Ti2SrBaO6 (#8), N incorporated on the O sublattice (NO) (site 4 of 4), with 4.17% nitrogen by DFT (PBE) (remark: doubtful) → maximum site-projected spin moment 0.473 μB
TiWO4 (#119), (100)-oriented surface, 7.8 Å thin film by WC (remark: doubtful) → D(E) averaged from about 0.2 eV below to about 0.2 eV above EF 0.129 states/eV per atom
ordered WS0.5Se1.5 (#11) by PBE+D3(BJ) → average spacing between adjacent layers 6.341 angstrom
Ti2CN (P-3m1), Hf substituting for Ti, 25% Hf by DFT (PBEsol) → D(E) averaged from about 0.4 eV below to about 0.4 eV above EF 0.349 states/eV per atom